First-principles data

Q: What does r2SCAN give for CoNiCu$_{4}$ [#8]?
A: The volume is 11.2 Å³/atom.

Q: What does r2SCAN give for AlGa$_{3}$Se$_{3}$S$_{2}$ [#8]?
A: The volume is 20.6 Å³/atom.